Simulation summary

## SiH$_{2}$Cl* on Si-terminated C54-TiSi$_{2}$(111) precovered by I* at 5.9 nm⁻², 1.36 nm² cell
rev-vdW-DF2 results
remark: this method missed its lab check on clean surfaces; the layer has a lower arrangement that the search missed
formation energy (against SiH4(g), HCl(g) and H2(g)): -0.84 eV
change in adsorption energy from the clean surface (positive if weaker): 0.51 eV

## substitutional silicon defect (Si_C) near the SiO$_{2}$-on-SiC interface (4H polytype, (11$\bar{2}$0) plane), 0.5 Å into the 4H-SiC from interface 1, at a site bonded to 4 Si, Fermi level at the VBM of 4H-SiC, against Si and graphite
HSE06 hybrid DFT results
remark: one site in one model; not checked against measurements
formation energy (charge +2): 2.01 eV
formation energy (charge 0): 3.71 eV

## substitutional carbon defect (C_Si) near the Al$_{2}$O$_{3}$-on-SiC interface (4H polytype, (0001) plane), 1.0 Å into the 4H-SiC from interface 1, the Si face, (0001), of 4H-SiC against Al2O3, at a site bonded to 3 C + 1 O, Fermi level at the VBM of 4H-SiC, against graphite and Si
HISS results
remark: one site in one model; not checked against measurements
formation energy (charge +1): 4.37 eV

## NH$_{2}$NH(ads) on CO-precovered Mo(110) with a CO areal density of 12.5 × 10^14 cm⁻², 1.12 nm² cell
rev-vdW-DF2 results
remark: this method missed its lab check on clean surfaces
formation energy (against NH3(g) and H2(g)): 0.09 eV
change in adsorption energy from the clean surface (positive if weaker): 0.47 eV

## substitutional Ga on an Al site near the amorphous Al$_{2}$O$_{3}$/amorphous InGaZn$_{4}$O$_{7}$ interface, 1.8 Å into the amorphous Al2O3 from interface 2, at a site bonded to 5 O, Fermi level at the VBM of amorphous InGaZn4O7, against α-Ga and fcc Al
HSE06 hybrid DFT results
remark: one site in one model; not converged with the cell's size; a hybrid's energy for a metal is a doubtful reference; not checked against measurements
formation energy (charge +2): 1.66 eV

## CH$_{3}$CHI adsorbed on the (0001) surface of ruthenium precovered with 1.3 dmbd per nm², 1.59 nm² cell, dmbd: 2,3-dimethylbutadiene
rev-vdW-DF2 results
remark: this method missed its lab check on clean surfaces
formation energy (against CH4(g), HI(g) and H2(g)): 1.98 eV

## fluorine interstitial (F_i) in low-density amorphous InGaZnO$_{4}$, density 5.24 g/cc, at a site where it rests at charge -1 as a fluoride ion, with F bonded to Zn at 1.96 Å, Zn at 2.01 Å, Fermi level at the conduction band minimum, against ½F2
HSE06 hybrid DFT results
remark: a learned potential made the glass; not checked against measurements; one site in one model
formation energy (charge -1): -3.56 eV

## interstitial H near the interface of SiO2 on relaxed Si0.25Ge0.75(001), 2.8 Å into the amorphous SiO2 from interface 2, bonded to 1 Ge at charge +1, bonded to 1 H at charge -1, Fermi level at the VBM of Si0.25Ge0.75, against H2 molecules
HSE06 hybrid DFT results
remark: one site in one model; its depth differs with its charge; not checked against measurements
formation energy (charge +1): 0.79 eV

## Al(dmap) adsorbed on Al-terminated NiAl(100), dmap: 1-dimethylamino-2-propoxide
RPBE//rev-vdW-DF2 results
remark: the same calculation in rev-vdW-DF2 missed its lab check
formation energy (against Al(s), CH4(g), H2O(g), NH3(g) and H2(g)): 3.89 eV

## RuF* on CsCl-structured RuSi(110), Ru/Si-terminated, precovered with 4.1 F nm⁻², 0.97 nm² cell
rev-vdW-DF2 results
remark: this method missed its lab check on clean surfaces
formation energy (against Ru(s), HF(g) and H2(g)): 0.79 eV
change in adsorption energy from the clean surface (positive if weaker): -0.09 eV

## HCO adsorbed on the (211) face of rhodium with an existing adlayer of 1.7 EtCp/nm², 1.78 nm² cell
rev-vdW-DF2 results
remark: this method missed its lab check on clean surfaces
formation energy (against CH4(g), H2O(g) and H2(g)): 0.98 eV

## CH3CHOH adsorbed on Ir(111) precovered with 2.9 CH2CHCH2 per nm², 1.03 nm² cell
RPBE//rev-vdW-DF2 results
remark: the same calculation in rev-vdW-DF2 missed its lab check on clean surfaces
formation energy (against CH4(g), H2O(g) and H2(g)): 3.14 eV
change in adsorption energy from the clean surface (positive if weaker): 0.80 eV

## Al(CH3CH(CH2)CH3)3I adsorbed on Al/Cu-terminated η2-CuAl(001) (axes b < c < a)
rev-vdW-DF2 results
remark: this method missed its lab check
formation energy (against Al(s), CH4(g), HI(g) and H2(g)): 4.68 eV

## As vacancy near the heterointerface of In$_{0.5}$Ga$_{0.5}$As grown pseudomorphically on InP(001), 9.6 Å into the In0.5Ga0.5As from interface 2, at a site bonded to 2 Ga + 2 In, Fermi level at the VBM of In0.5Ga0.5As, against grey As
r2SCAN meta-GGA results
remark: one site in one model; not converged with the cell's size; not checked against measurements
formation energy (charge -1): 3.25 eV

## CHCH$_{2}$NH$_{2}$ adsorbed on the Co/Si-terminated CoSi$_{2}$(110) surface
r2SCAN+rVV10//rev-vdW-DF2 results
remark: the same calculation in rev-vdW-DF2 missed its lab check
formation energy (against CH4(g), NH3(g) and H2(g)): 1.05 eV

## interstitial H near the interface of monoclinic ZrO2(001) on amorphous SiO2, 0.1 Å into the amorphous SiO2 from interface 1, bonded to 1 O at charge +1, bonded to 1 Si + 1 Zr at charge -1, Fermi level at the VBM of monoclinic ZrO2, against H2 molecules
HSE06 hybrid DFT results
remark: one site in one model; not checked against measurements
formation energy (charge +1): -3.67 eV
formation energy (charge -1): 5.26 eV

## adsorbed SiH$_{3}$ on the Si-terminated tetragonal-phase WSi$_{2}$(112) slab with a preadsorbed CH$_{3}$ coverage of 4.8 nm⁻², 1.24 nm² cell
RPBE//rev-vdW-DF2 results
remark: the same calculation in rev-vdW-DF2 missed its lab check on clean surfaces
formation energy (against SiH4(g) and H2(g)): 0.70 eV

## Pt(cyclo-C(CH$_{2}$)CHCHCHCH)(CH$_{3}$)$_{3}$(ads) on Pt(111)
r2SCAN+rVV10//rev-vdW-DF2 results
remark: the same calculation in rev-vdW-DF2 missed its lab check; an adsorbate's ring lies on the surface, and has nearly left its metal
formation energy (against Pt(s), CH4(g) and H2(g)): 7.86 eV

## O at an interstitial site in amorphous In-Ga-Zn oxide (In:Ga:Zn = 3:1:1 at. ratio), at a site where it rests at charge 0 as a peroxide ion, with O bonded to Zn at 1.99 Å, In at 2.18 Å, and O bonded to In at 2.15 Å, In at 2.24 Å, In at 2.64 Å, Fermi level at the conduction band minimum, against ½O2
HISS results
remark: a learned potential made the glass; not checked against measurements, and a related check on crystals missed; one site in one model; includes a lasting rearrangement of the glass
formation energy (charge -2): -1.34 eV

## AlI4 adsorbed on Al/Cu-terminated θ-CuAl2(101)
RPBE//rev-vdW-DF2 results
remark: the same calculation in rev-vdW-DF2 missed its lab check
formation energy (against Al(s), HI(g) and H2(g)): -4.11 eV

## Ni(Me-amd) adsorbed on Si-terminated NiSi2(111) precovered with 5.2 CH3 per nm², 1.15 nm² cell, Me-amd: N,N'-dimethylacetamidinate
r2SCAN+rVV10//rev-vdW-DF2 results
remark: the same calculation in rev-vdW-DF2 missed its lab check on clean surfaces
formation energy (against Ni(s), CH4(g), NH3(g) and H2(g)): 3.24 eV
change in adsorption energy from the clean surface (positive if weaker): 0.43 eV

## near-interface V_O, monoclinic HfO$_{2}$(001) on amorphous SiO$_{2}$, 1.5 Å into the monoclinic HfO2 from interface 1, at a site bonded to 3 Hf, Fermi level at the VBM of monoclinic HfO2, against O2 molecules
HISS results
remark: one site in one model; a lower state of another sort isn't counted; not checked against measurements
formation energy (charge +2): -1.31 eV

## cubic Mo$_{3}$Si (trimolybdenum silicide) (Pm$\bar{3}$n, no. 223), neutral missing Mo atom (v$_{Mo}$), rich limits set by the pure elements or spontaneous vacancies, ignoring other compounds
r2SCAN meta-GGA results
remark: not checked against measurements
formation energy (Mo-rich): 2.22 eV
formation energy (Si-rich): 1.78 eV

## Al(Me-amd)Cl adsorbed on Al/Ru-terminated RuAl(110), Me-amd: N,N'-dimethylacetamidinate
rev-vdW-DF2 results
remark: this method missed its lab check
formation energy (against Al(s), CH4(g), NH3(g), HCl(g) and H2(g)): 0.15 eV

## H interstitial near where pseudomorphic In$_{0.5}$Ga$_{0.5}$P meets the (001) face of GaAs, 5.3 Å into the In0.5Ga0.5P from interface 1, bonded to 1 P at charge +1, bonded to 1 Ga at charge -1, Fermi level at the VBM of GaAs, against H2 molecules
HSE06 hybrid DFT results
remark: one site in one model; not checked against measurements
formation energy (charge 0): 1.86 eV

## V_Ge near the HfO$_{2}$/Ge(001) interface, 7.5 Å into the Ge from interface 1, the upper (001) face of Ge against HfO2, at a site bonded to 4 Ge, Fermi level at the VBM of Ge, against Ge
r2SCAN meta-GGA results
remark: one site in one model; includes a wider rearrangement of the stack; not checked against measurements
formation energy (charge +1): 3.28 eV

## interstitial oxygen close to the interface of a-HfO$_{2}$ on 1L MoS$_{2}$, 3.7 Å into the amorphous HfO2 from interface 2, bonded to 1 Hf + 1 O at charge +1, bonded to 3 Hf at charge -2, Fermi level at the VBM of monolayer MoS2, against O2 molecules
HSE06+D3(BJ) results
remark: one site in one model; not converged with the cell's size; its depth differs with its charge; not checked against measurements
formation energy (charge -1): 2.63 eV

## a Ge vacancy near the interface of HfO2/SiO2 on Si0.75Ge0.25(001) strained to Si, 4.5 Å into the Si0.75Ge0.25 from interface 4, the lower (001) face of Si0.75Ge0.25 against SiO2, at a site bonded to 1 Ge + 3 Si, Fermi level at the VBM of Si0.75Ge0.25, against Ge
r2SCAN meta-GGA results
remark: one site in one model; a nearby site is lower; a lower state of another sort isn't counted; not checked against measurements
formation energy (charge 0): 3.55 eV

## an In vacancy near the interface of Al2O3 on In-terminated InP(001), 6.5 Å into the InP from interface 1, the upper cation-terminated (001) face of InP against Al2O3, at a site bonded to 4 P, Fermi level at the VBM of InP, against tetragonal In
HSE06 hybrid DFT results
remark: one site in one model; a hybrid's energy for a metal is a doubtful reference; not checked against measurements
formation energy (charge -2): 5.96 eV
formation energy (charge -3): 6.98 eV

## interstitial F in amorphous In-Ga-Zn oxide (In:Ga:Zn = 1:4:1), at a site where it rests at charge -1 as a fluoride ion, with F bonded to Ga at 1.83 Å, Zn at 2.46 Å, Fermi level at the conduction band minimum, against ½F2
r2SCAN meta-GGA results
remark: a learned potential made the glass; not checked against measurements; one site in one model
formation energy (charge -1): -3.91 eV

## interstitial O near the Ge(001)/Al$_{2}$O$_{3}$ interface, 0.5 Å into the Ge from interface 2, the lower (001) face of Ge against Al2O3, bonded to 3 Ge at charge 0, bonded to 1 Al + 2 Ge at charge -2, Fermi level at the VBM of Ge, against O2 molecules
HSE06 hybrid DFT results
remark: one site in one model; not converged with the cell's size; not checked against measurements
formation energy (charge 0): -1.83 eV

## an O vacancy near the interface of amorphous Al2O3 on β-Ga2O3(-201), 3.4 Å into the amorphous Al2O3 from interface 1, at a site bonded to 3 Al, Fermi level at the VBM of β-Ga2O3, against O2 molecules
HSE06 hybrid DFT results
remark: one site in one model; a lower structure may be missing; not checked against measurements
formation energy (charge +2): -2.34 eV